{"compound": "(100) HfIn surface", "space_group": "P4/mmm", "method": "r²SCAN", "E_vac − EF [eV]": 4.19}
{"compound": "In2V2O7", "space_group": "Fd-3m", "method": "r2SCAN+U+rVV10", "mass per unit volume [g/cm^3]": 6.22, "ΔE vs. competing phases [meV atom⁻¹]": 64}
{"compound": "Zr3Mn8Al", "space_group": "P3m1", "method": "r²SCAN", "average volume per atom [Å³/atom]": 15.8}
{"compound": "(012) SiC6P2H18Cl4 surface", "space_group": "P21/c", "method": "r2SCAN+rVV10", "specific surface energy [J/m²]": 0.14}